Computed values

| Compound | Space group | System | Method | E_surf [J/m²] |
|---|---|---|---|---|
| rhombohedral ThZr2Fe9 | R-3m | (10-11) surface plane | r2SCAN | 2.26 |
| tetragonal Cu3Rh2Ir6PS16 | I-42m | (112) surface plane | r2SCAN | 0.88 |
| C15 YNi2 | - | (211) surface plane, no spin | r2SCAN | 1.69 |
| orthorhombic LuCuO3 | Cmc2_1 | (010) surface plane | r²SCAN+U | 0.90 |
| orthorhombic TaPtCu | Ama2 | (001) surface plane | r2SCAN | 2.46 |
| trigonal Ta9Ir2Cu | P-3c1 | (10-12) surface plane | r2SCAN | 3.01 |
| trigonal ordered InSb0.5As0.5 | P3m1 | (11-21) surface plane | r²SCAN+rVV10 | 0.65 |
| orthorhombic Sc3PtC4 | Immm | (110) surface plane | r2SCAN | 1.60 |
| rhombohedral K7Ti8Te16 | R-3m | (10-14) surface plane | r²SCAN+rVV10 | 0.34 |
| cubic NaY3Fe4Sn12 | Pm-3n | (110) surface plane | r2SCAN | 0.67 |
| Tl4SnS4 | C2/m | (20-1) surface | r²SCAN+rVV10 | 0.24 |
| monoclinic Mn3TiTc2O9 | Cc | (010) surface plane | r²SCAN+U | 1.45 |
| tetragonal Mn2PdGa8 | P4/mmm | (100) surface plane | r2SCAN | 1.17 |
| rhombohedral Ca3SeF4 | R-3m | (0001) surface plane | r2SCAN | 0.54 |
| antiperovskite rubidium auride oxide | - | (211) surface plane | r2SCAN | 0.26 |
| tetragonal LuCo2Zn4 | I4/mmm | (110) surface plane | r2SCAN | 1.43 |